DFT results

compound; system; theory; remark; result
V_O defect in the interface region of a-Al₂O₃ on a-SiO₂; 2.1 Å from interface 2 in a-Al₂O₃, coordinated by 3 Al; HISS; "one site in one model; includes a wider rearrangement of the stack; the same calculation in HSE06 missed its lab check"; effective correlation energy U_eff at charge state 0 2.65 eV
threefold-coordinated Ga atom with one dangling bond and three As neighbours, near the interface between Al₂O₃ and In₀.₅Ga₀.₅As(110); 1.1 Å below interface 1 on the In₀.₅Ga₀.₅As side, top Al₂O₃/In₀.₅Ga₀.₅As(110) interface; TASK; "one site in one model; a charge may be bound only by the small cell; the same calculation in HSE06 failed its lab check on Si and SiC"; effective correlation energy U_eff at charge state 0 -0.07 eV
a Si dangling bond (backed by three O) near the interface of SiO2 on Si(001) under 1.5% biaxial compression; 3.3 Å into the amorphous SiO2 from interface 2; HISS; "one site in one model; the same calculation in HSE06 missed its lab check"; effective correlation energy U_eff at charge state 0 1.61 eV
one N atom replacing one O atom in amorphous In-Zn oxide (In:Zn atomic ratio 1:3); O site with d(O–Zn) = 2.02 Å and d(O–In) = 2.11, 2.11, 2.45 Å in the defect-free cell; HISS; "a learned potential made the glass; not checked against measurements, and a related check on crystals missed; a single hole may be bound too weakly; one site in one model"; correlation energy U 0.64 eV
interstitial H near the SiO₂/Si₀.₇₅Ge₀.₂₅(110) interface, with the Si₀.₇₅Ge₀.₂₅ strained to Si; 0.6 Å into the Si0.75Ge0.25 from interface 2, bonded to 1 O at charge +1, bonded to 1 Si at charge -1; HSE06; "one site in one model; its depth differs with its charge; this method missed its lab check"; effective correlation energy U_eff at charge state 0 -0.61 eV
low-density a-InGaZnO₄ (5.53 g/cm³) with interstitial O; at a site where it rests at charge 0 as a peroxide ion, with O bonded to Zn at 1.89 Å, In at 2.10 Å, and O bonded to Ga at 1.88 Å, Zn at 2.13 Å; DD-PBE0; "a learned potential made the glass; not checked against measurements, and a related check on crystals missed; a single hole may be bound too weakly; one site in one model; includes a lasting rearrangement of the glass"; correlation energy U -0.73 eV
H_i close to the Si(001)–Si₄O₅N₂ boundary; site in a-Si₄O₅N₂ at 1.9 Å from interface no. 2, bound to 1 N in the +1 state and to 1 Si in the -1 state; TASK; "one site in one model; its depth differs with its charge; the same calculation in HSE06 missed its lab check"; effective correlation energy U_eff at charge state 0 -0.27 eV
a C dangling bond (backed by three Si) near the interface of SiO2 on the polar faces of 4H-SiC (model 2); 0.9 Å into the 4H-SiC from interface 2, the C face, (000-1), of 4H-SiC against SiO2; TASK; "one site in one model; the same calculation in HSE06 failed its lab check"; effective correlation energy U_eff at charge state 0 1.78 eV
N on O's site in amorphous In-Zn oxide (In:Zn = 5:1); at an O site originally bonded to In at 2.04 Å, In at 2.07 Å, In at 2.11 Å; HISS; "a learned potential made the glass; not checked against measurements, and a related check on crystals missed; a single hole may be bound too weakly; one site in one model"; correlation energy U 0.42 eV
O interstitial in amorphous In-Ga-O (In:Ga = 3:1); site hosting a peroxide anion at net defect charge 0, cation–O distances 1.95 Å (Ga) and 2.22 Å (In) for one atom, 1.93 Å (Ga) and 2.33 Å (In) for the other; HSE06; "a learned potential made the glass; not checked against measurements, and a related check on crystals missed; a single hole may be bound too weakly; one site in one model"; correlation energy U -0.80 eV
substitutional nitrogen impurity (N_O) in amorphous In-Ga-Zn-O of composition In:Ga:Zn = 1:1:2; oxygen site, nearest neighbors in the defect-free cell: Ga 1.90 Å, Zn 2.08 Å, In 2.09 Å, Zn 2.25 Å; DD-PBE0; "a learned potential made the glass; not checked against measurements, and a related check on crystals missed; a single hole may be bound too weakly; one site in one model"; correlation energy U -0.13 eV
molecular O₂ at an interstitial site in a-Ga-Zn-O (Ga:Zn atomic ratio 1:5); mean of void-adjacent sites; HSE06; "a learned potential made the glass; not checked against measurements, and a related check on crystals missed"; correlation energy U 0.25 eV
self-trapped-hole peroxide state (q = +2) in a-In-Ga-Zn-O with In:Ga:Zn = 3:1:2; on atoms within a few Å of an O site at the VBM, initial O–Zn bond lengths 1.86, 1.92 and 1.96 Å; DD-PBE0; "a learned potential made the glass; not checked against measurements, and a related check on crystals missed; a single hole may be bound too weakly; one site in one model"; correlation energy U -0.38 eV
an interstitial O2 molecule in amorphous In-Ga-Zn oxide (In:Ga:Zn = 1:4:1); at a site beside a void where it rests at charge 0 as a triplet O2 molecule, with O bonded to Zn at 2.44 Å, and O bonded to no metal; HSE06 (relaxed in HSE06); "a learned potential made the glass; not checked against measurements, and a related check on crystals missed; one site in one model"; correlation energy U -0.58 eV
hydrogen interstitial close to the amorphous HfO₂/amorphous SiO₂ interface; site in a-SiO₂ at 0.4 Å from interface no. 2, bound to 1 O in the +1 state and to 1 Si in the -1 state; HSE06; "one site in one model; the H stays a proton, with its electrons on the stack's own atoms; not converged with the cell's size; its depth differs with its charge; this method missed its lab check"; effective correlation energy U_eff at charge state 0 -2.80 eV
O_i in a-In-Ga-Zn-O (In:Ga:Zn = 2:1:1); at a site where it rests at charge 0 as a peroxide ion, with O bonded to Zn at 2.09 Å, Zn at 2.13 Å, In at 2.36 Å, and O bonded to Ga at 1.95 Å, Zn at 2.08 Å, In at 2.36 Å; r²SCAN; "a learned potential made the glass; not checked against measurements, and a related check on crystals missed; a single hole may be bound too weakly; one site in one model; includes a lasting rearrangement of the glass"; correlation energy U -0.33 eV
substitutional nitrogen impurity (N_O) in amorphous In-Ga-Zn-O of composition In:Ga:Zn = 1:3:2; O site, defect-free cell: d(O–Ga) = 1.84, 2.01 Å, d(O–Zn) = 1.98, 2.16 Å; HISS; "a learned potential made the glass; not checked against measurements, and a related check on crystals missed; a single hole may be bound too weakly; one site in one model"; correlation energy U -0.62 eV
hydrogen interstitial close to the amorphous HfO₂/amorphous InGa₃Zn₂O₈ interface; z = 1.4 Å into a-InGa₃Zn₂O₈ (z = 0 at interface 1), nearest bonded atoms 1 O at q = +1, 1 In and 1 Zn at q = -1; HSE06; "one site in one model; includes a wider rearrangement of the stack; this method missed its lab check"; effective correlation energy U_eff at charge state 0 -4.35 eV
an interstitial O2 molecule in amorphous In-Ga oxide (In:Ga = 2:1); at a site beside a void where it rests at charge 0 as a triplet O2 molecule, with O bonded to no metal, and O bonded to no metal; r²SCAN; "a learned potential made the glass; not checked against measurements, and a related check on crystals missed; one site in one model; in a larger cell the conduction band may take its electrons"; correlation energy U 0.60 eV
a Si dangling bond (backed by two Ge and one Si) near the interface of HfO2/SiO2 on Si0.75Ge0.25(001) strained to Si; 0.6 Å into the Si0.75Ge0.25 from interface 4, the lower (001) face of Si0.75Ge0.25 against SiO2; HSE06; "one site in one model; this method failed its lab check on Si and SiC"; effective correlation energy U_eff at charge state 0 0.80 eV
interstitial H near the interfaces of HfO₂ over SiO₂ on Si(001); 0.7 Å into Si, measured from interface 1, the upper (001) Si face in contact with SiO₂, 2 Si bonds (q = +1), 1 Si bonds (q = -1); TASK; "one site in one model; the same calculation in HSE06 missed its lab check"; effective correlation energy U_eff at charge state 0 0.08 eV
substitutional nitrogen impurity (N_O) in amorphous In-Ga-Zn-O of composition In:Ga:Zn = 1:1:4; oxygen position formerly bound to one gallium (1.82 Å) and two zinc atoms (1.90, 1.94 Å); r²SCAN; "a learned potential made the glass; not checked against measurements, and a related check on crystals missed; a single hole may be bound too weakly; one site in one model"; correlation energy U 0.63 eV
oxygen vacancy near the interface of (0001)-oriented GaN with Al₂O₃; amorphous Al₂O₃ on GaN(0001̄) (N face), interface no. 2, 2.9 Å from the interface into the Al₂O₃, site with 3 Al nearest neighbours; HISS; "one site in one model; includes a wider rearrangement of the stack; a lower structure may be missing; the same calculation in HSE06 missed its lab check"; effective correlation energy U_eff at charge state +1 -0.66 eV
substitutional nitrogen impurity (N_O) in amorphous In-Ga-Zn-O of composition In:Ga:Zn = 3:1:1; at an O site with original In–O bond lengths of 2.03, 2.06 and 2.09 Å; HSE06 (relaxed in HSE06); "a learned potential made the glass; not checked against measurements, and a related check on crystals missed; one site in one model"; correlation energy U -0.15 eV